PBEsol ΔSCF on r²SCAN+rVV10 geometries predicts that a C atom (bonded to 2 H and 2 C; one of 2 alike) of intact adsorbed BuNH2 on Cu(111) (clean surface) (coverage 1.14 per nm²) (remark: its lab check passed, but had no case like this; the hole is probably overscreened in this small cell) has a C 1s BE (vs. EF, one-point calibration to experiment) of 285.04 eV.

r²SCAN + T-matrix and Boltzmann transport gives Si on the In site in zinc-blende InP (F4̄3m, #216) (charge +1, no free-carrier scattering, 1e20 defects/cm³) (remark: this method missed its lab check on dopants that give free carriers; the defect's scattering is probably a little low) an average phonon-defect relaxation rate 1/τ at 0.5 THz, force-constant change only of 0.014 ns⁻¹, an average phonon-defect relaxation rate 1/τ at 1 THz, force-constant change only of 0.36 ns⁻¹, an average phonon-defect relaxation rate 1/τ at 1.5 THz, force-constant change only of 5.3 ns⁻¹, an average phonon-defect relaxation rate 1/τ at 2 THz, force-constant change only of 27 ns⁻¹ and an average phonon-defect relaxation rate 1/τ at 3 THz, force-constant change only of 60 ns⁻¹.

CCSD(T) with measured sublimation enthalpies predicts that the reaction Ru(C2H5)Cp(CO)2(g) + 2 CH3OH(g) → Ru(s) + 7/2 C2H4(g) + 2 HCHO(g) + 2 CO(g) has an enthalpy change of the reaction at 298 K of 3.76 eV.

rev-vdW-DF2 gives RhCl(CO)₂ on the (111) surface of rhodium precovered with 3.0 chlorine atoms per nm² (1.01 nm² cell) a shortest Rh_ads–Rh_surf distance of 2.55 Å, a nearest-neighbour C_ads–Rh_surf distance of 1.95 Å, a nearest-neighbour Cl_ads–Rh_surf distance of 2.43 Å, a d_Rh–C of the adsorbed species of 2.01 Å, a d_C–O of the adsorbed species of 1.18 Å and a d_Rh–Cl of the adsorbed species of 2.45 Å.

PBE0-D3(BJ)//ωB97X-D3(BJ) predicts that the ZrCl(OH)₂⁻ + OH channel of dissociative attachment to ZrCl(OH)₃ in the gas phase (remark: not checked against measurements) has a thermodynamic threshold energy at 0 K of 4.71 eV.

DD-PBE0 on HSE06 geometries gives C on the O site in m-ZrO₂ (charge +1, spin 1/2, on the O site with 3 Zr at a mean 2.09 Å, about C1 symmetry) (remark: this charge is never the stable one) a spin population summed over all C atoms of 0.62 electrons, a spin population summed over all O atoms of 0.26 electrons and a spin population summed over all Zr atoms of 0.13 electrons.

LAK on r²SCAN geometries gives a hydroxyl's O at interstitial H (charge -1; with two electrons trapped on metals) in In-Ga-Zn oxide (amorphous, 2:2:1 metal atomic ratio) (remark: such values missed their lab check; a learned potential made the glass; some sites may ionize in a larger cell; some sites aren't minima in HSE06; some sites include a lasting rearrangement of the glass; most sites are probably less stable than at charge +1) a mean magnitude of the ¹⁷O quadrupolar coupling constant C_Q over 32 sites of 5.53 MHz, a smallest magnitude of C_Q = e²qQ/h for ¹⁷O among 32 sites of 2.03 MHz, a ¹⁷O C_Q magnitude (max of 32 sites) of 7.55 MHz, a variability (1 SD) in the magnitude of the ¹⁷O QCC (C_Q) across 32 sites of 1.10 MHz, a size of the quadrupole coupling C_Q of ¹⁷O (mean over the 4 sites where it's bonded to 2 In) of 6.02 MHz and a mean absolute nuclear quadrupole coupling constant C_Q of oxygen-17 across the 4 sites bonded to 2 indium and 1 gallium neighbours of 5.89 MHz.

r²SCAN ΔSCF on r²SCAN+rVV10 geometries gives an F atom (bonded to W, and to 2 Mo of the surface; one of 2 alike) of intact adsorbed WF6 on bare Mo(110) (coverage 0.89 per nm²) (remark: its lab check passed, but had no case like this; partly dissociated, with a bond stretched by over 18%; at best metastable, as a reacted form is lower) a F 1s BE (vs. EF, one-point calibration to experiment) of 684.17 eV.

r²SCAN+rVV10 gives a cluster of 5 W atoms on the bare MgO(100) surface (lowest flat-lying form) (remark: the flat form isn't level) a r_min(W-W) within the cluster of 2.30 Å, a d_min(O_surf) of 2.11 Å, a net Bader charge of the cluster of -0.37 e, a net Hirshfeld spin moment of the cluster of 1.8 Bohr magnetons and a cluster–substrate binding energy excluding the relaxation of the detached cluster (positive = bound) of 5.23 eV.

scalar-relativistic LDA predicts that an isolated system of one neutral cobalt atom and one neutral tungsten atom (lowest electronic state found, head-on collision, by centre-of-mass energy) (remark: not checked against measurements) has a distance of closest approach r0 at E = 300 eV of 0.842 Å, a distance of closest approach r0 at E = 1000 eV of 0.640 Å and a distance of closest approach r0 at E = 3000 eV of 0.4664 Å.

transition-state theory on r²SCAN+rVV10 predicts that pentakis(dimethylamido)tantalum adsorbed on TiN(111) ending in a complete oxygen layer at the would-be nitrogen sites, with every third O atom bonded to H (0.93 nm² cell) (remark: not checked against measurements) has a molecular desorption activation energy from the local Arrhenius slope at 250 °C of 1.01 eV, a base-10 logarithm of the Arrhenius A factor for non-dissociative desorption in s⁻¹ at 250 °C of 19.1, a log10 k_des (k_des in s⁻¹) for desorption of the intact molecule at 150 °C of 7.1, a log10 k_des (k_des in s⁻¹) for desorption of the intact molecule at 250 °C of 9.4, a log10 k_des (k_des in s⁻¹) for desorption of the intact molecule at 350 °C of 10.9 and a log10 k_des (k_des in s⁻¹) for desorption of the intact molecule at 450 °C of 12.0.

HSE06 on r²SCAN geometries gives a Zn atom (with a share of the trapped electrons; neighbours O at 1.92 and 2.02 Å; nearest metal Zn at 2.32 Å; 4.16 Å from the defect) at interstitial H (charge -1; as a hydroxyl; nearest metals Zn at 2.4 Å, Zn at 2.4 Å, Zn at 2.5 Å, Zn at 2.5 Å and Ga at 2.6 Å) in amorphous InGaZnO₄ with a low mass density of 4.75 g cm⁻³ (remark: such values missed their lab check; a learned potential made the glass; it may ionize in a larger cell; metals trap two of the electrons, and in HSE06 such forms are almost never as stable as charge +1) a C_Q(⁶⁷Zn) of 40.8 MHz and an EFG asymmetry parameter η of 0.59.

PBE0-D3(BJ) on r²SCAN+rVV10 geometries gives the reaction Al-O + NH3 → Al-NH2 + H-O of one molecule with one Al-O bond in amorphous Zr2Al2O7 (at one 1.85 Å bond picked as typical, with the attacked Al bonded to 6 O, and the leaving O to 2 Al and 1 Zr at angles of 111° and 114° to the bond) (remark: a learned potential made the glass) a theoretical Γ-point band gap of the cell before the molecule is introduced of 6.20 eV and a theoretical Γ-point band gap of the supercell in the pre-reaction complex of 6.04 eV.

LDA gives monoclinic (P21/c) Hf0.5Zr0.5O2 with C on 6.25% of the cation sites (stress-free, one quasi-random Hf15Zr15C2O64 cell) (remark: not checked against measurements) an average ion-clamped dielectric constant ε∞ of 4.95.

ωB97M-V//ωB97X-D3(BJ) predicts that gaseous TeO (name: tellurium monoxide) has a spin multiplicity of the ground state of 3.

rev-vdW-DF2 predicts that an adatom of In on free-standing monolayer 1T-PtSe2 (remark: not checked against measurements) has a binding energy of the free neutral atom to the sheet (positive if bound) of 1.75 eV.